compound & symmetry & functional & remark & result \\
\hline
Nb14AlSn & P4/mmm & r2SCAN & metallic, and in good metals electrons carry most of the heat & K/G 4.24; speed of sound (longitudinal) 5.16 km s⁻¹; v$_{t}$ 2.19 km s⁻¹; mean sound velocity v$_{m}$ 2.47 km s⁻¹; θ$_{D}$ 280 K; minimum lattice thermal conductivity κ$_{min}$ 0.77 W/(m K) \\
Ga2 La5 & Ibam, No. 72 & r2SCAN & - & density of states at the Fermi level 1.00 per eV per atom \\
Cu4 Pt3 Ti4 & Immm, No. 71 & r2SCAN & - & ω$_{p}$ 3.97 eV; root mean square (RMS) electron velocity on the Fermi surface 3.95 ×10⁵ m/s; electrical resistivity times electron MFP 13.1 ×10⁻¹⁶ Ω m²; ω$_{p}$,min 1.09 eV; max. plasma freq. 5.03 eV; ρ$_{0λ}$ along the best axis 8.36 ×10⁻¹⁶ Ω m² \\
BeP$_{2}$N$_{4}$ (beryllium phosphorus nitride) & R$\bar{3}$, No. 148 & r2SCAN & - & first-order pressure coefficient of the electronic gap 7.9 meV/GPa; calculated hydrostatic deformation potential of the gap (dE_g/dlnV) -1.89 eV; calculated V(∂E$_{g}$^dir/∂V) -1.88 eV; B 238 GPa \\
Bi2 Co1 O6 Ti1 & Pm, No. 6 & r²SCAN+U & - & number of electrons in occupied 6s states per Bi atom 1.7; centre of gravity of the occupied Bi 6s states with respect to the top of the valence band -9.07 eV; number of electrons in occupied 6p states per Bi atom 1.4; centre of gravity of the occupied Bi 6p states with respect to the top of the valence band -4.27 eV; number of electrons in occupied 3d states per Co atom 7.2; centre of gravity of the occupied Co 3d states with respect to the top of the valence band -2.74 eV \\
Cu2SeCl2 & C2/c & r2SCAN & - & electric field gradient V$_{zz}$ at Cl 13.2 ×10²¹ V/m²; Cl-site field-gradient asymmetry parameter 0.98; Cl quadrupolar coupling magnitude 26.0 MHz; highest NQR transition frequency for Cl 15.0 MHz \\
Cr1 Cs1 O8 P2 & C2/m, No. 12 & r²SCAN+U & - & current spin polarization 100 % \\
Br5 Rb2 Tl2 & Ima2, No. 46 & r²SCAN+rVV10 & - & avg. Bader charge (Rb) 0.87 e; avg. Bader charge (Tl) 0.77 e; avg. Bader charge (Br) -0.66 e \\
Gd1 P2 Rb3 S8 & P2$_{1}$, No. 4 & r²SCAN+rVV10 & - & NN P–S separation 2.01 Å; NN Gd–S separation 2.82 Å; NN Rb–S separation 3.26 Å \\
Ba2InAsSe5 & Cmc21 & r²SCAN+rVV10 & - & avg. Bader charge (Ba) 1.45 e; avg. Bader charge (In) 1.11 e; avg. Bader charge (As) 0.65 e; avg. Bader charge (Se) -0.93 e \\
Y2HfCo2 & Immm & r2SCAN & - & ⟨μ$_{spin}$(Co)⟩ within atomic spheres 0.79 μ_B \\
NaCl-type PaP & - & r2SCAN & - & avg. Bader charge (Pa) 1.76 e; avg. Bader charge (P) -1.76 e \\